DFT results

Formula & Symmetry & Method & Result \\
\hline
MgZnNI & No. 62 & r2SCAN & hole effective mass along the a axis 1.2 mₑ; hole effective mass along the c axis 2.0 mₑ; hole eff. mass (b direction) 4.1 mₑ \\
NbMo5 & No. 65 & r2SCAN & n(Nb 4d) per atom summed over filled states 4.1; DOS-weighted average of E − EF over occupied Nb 4d states -2.61 eV; n(Mo 4d) per atom summed over filled states 5.2; DOS-weighted average of E − EF over occupied Mo 4d states -2.73 eV \\
Co3Sb(PO4)4 & No. 6 & r²SCAN+U & formation energy -1.99 eV per atom \\
Mg10FeO11 & No. 2 & r²SCAN+U & bulk modulus K 168 GPa \\
BiCrI6 & No. 5 & r²SCAN+U+rVV10 & valence band edge splitting ΔEv between spin channels 0.08 eV; onset of opposite-spin states above the bottom of the conduction band 1.71 eV \\
Ba3Rh4Zn4 & No. 217 & r2SCAN & CIELAB lightness 79; a* coordinate in CIELAB color space -2; CIE 1976 b* coordinate -1; CIELAB chroma C* 2 \\
C12H30Cl2N2NiO6 & No. 2 & r²SCAN+rVV10 & energy above the ground-state hull 157 meV per atom; cohesive energy per atom 4.14 eV per atom; crystallographic density Dx 1.69 g/cm3 \\
YPd3Au3 & R-3 & r2SCAN & average QTAIM atomic volume of Y 13.3 Å^3; average QTAIM atomic volume of Pd 17.1 Å^3; average QTAIM atomic volume of Au 19.4 Å^3 \\